Computed values

Formula	Method	Remark	Result	experiment
tetragonal CuAlTe₂(110)/tetragonal AlInAs₂(100) [zincblende (110)], lattice match 3	r2SCAN+rVV10	-	work of separation per unit interface area 0.60 J/m2; d_min across the interface 2.32 Å; interface dipole Δ -0.10 eV	-
hexagonal MoSe₂(0001)/cubic MgAl₂O₄(111)	r2SCAN+rVV10	-	work of separation per unit area 0.77 J/m2; minimum atom–atom distance between film and substrate 2.43 Å; interface dipole Δ 0.61 eV	-
monoclinic Lu₂WO₆(100)/orthorhombic BiGaO₃(001)	r2SCAN+rVV10	-	work of separation per unit area 1.51 J/m2; minimum atom–atom distance between film and substrate 1.88 Å; interface dipole Δ -0.61 eV	-
tetragonal ZrSiS(001)/tetragonal Sr₃Ti₂O₇(001)	r2SCAN+rVV10	this method failed a lab check: work of separation	work of separation per unit area 0.41 J/m2	-
MgO(110)–Pt(001) interface	r2SCAN+rVV10	this method failed a lab check: a work of adhesion's change between two substrates	interface separation energy 2.05 J/m2; work of adhesion (capped at twice the metal surface energy) 2.05 J/m2; angle of contact 100 deg	Pt on MgO: work of adhesion 1.51 J/m² ((100) face, solid metal particles, ultrahigh vacuum, GISAXS particle shape)
TiO₂(101) (I4₁/amd)/cubic ZnS(110)	r2SCAN+rVV10	-	work of separation per unit area 0.97 J/m2; minimum atom–atom distance between film and substrate 2.01 Å; interface dipole Δ -0.28 eV	-
AgMg(110) on MgF2(101) (rutile structure)	r2SCAN+rVV10	this method failed a lab check: a work of adhesion's change between two substrates	interface separation energy 0.84 J/m2; work of adhesion (capped at twice the metal surface energy) 0.84 J/m2; angle of contact 103 deg	-
orthorhombic BaPd(010)/rhombohedral RbLaSe₂(101̄4)	r2SCAN+rVV10	this method failed a lab check: work of separation	work of separation per unit area 0.72 J/m2	-